Calculated properties

- Mn3Mo4Ti(11-20) (space group No. 166): r2SCAN meta-GGA surface energy 2.34 J/m2